According to RPBE ΔSCF on r²SCAN+rVV10 geometries, a Br atom (bonded to Ti, and to Ti of the surface; Br-Ti 2.52 Å, Br-surface Ti 2.58 Å; one of 2 alike) of intact adsorbed TiBr4 on pristine (001) facet of C54-type TiSi2 (adsorption density 0.64 nm⁻²) (remark: its lab check passed, but had no case like this; the thin slab distorts; the surface is metastable, as it has a lower form; partly dissociated, with a bond stretched by over 18%) has a core-level Br 3d5/2 binding energy (from the Fermi level, calibrated to one measured line) of 69.48 eV.

At the r²SCAN ΔSCF on r²SCAN+rVV10 geometries level, a Br atom (bonded to Si, and to Ir of the surface; one of 3 alike) of intact adsorbed SiBr4 on adsorbate-free Ir (111) facet (adsorption density 0.98 nm⁻²) (remark: its lab check passed, but had no case like this; at best metastable, as a reacted form is lower) shows a core-level Br 3d5/2 binding energy (from the Fermi level, calibrated to one measured line) of 68.71 eV.

At the HSE06 ΔSCF on r²SCAN+rVV10 geometries level, a Br atom (bonded to Hf of the surface) of reacted HBr (split into Br (on Hf) and H (on O)) on non-crystalline HfO2 carrying 6.7 fluorine atoms per nm² of surface (adsorption density 0.84 nm⁻²) (remark: its lab check passed, but had no case like this; one small patch, and a learned potential made the glass; the surface is metastable, as it has a lower form; other products may be lower) shows a core-level Br 3d5/2 binding energy (from the vacuum level of the adsorbate-free surface, calibrated to one measured line) of 73.62 eV.